Simulation summary

iron orthotantalate (FeTaO4) (Pmc2_1, orthorhombic) / r2SCAN / shear modulus 67 GPa / tensile modulus 177 GPa